crystal; symmetry; system; functional; E_strain [meV atom⁻¹]; ⟨σ_∥⟩ (tension positive) [GPa]
CuBiSeCl2; Cmcm; +2.4% biaxial strain in the (001) plane, other dimensions held; PET-MAD-S 1.6+D3(BJ) (machine-learned potential); 5.976; 1.660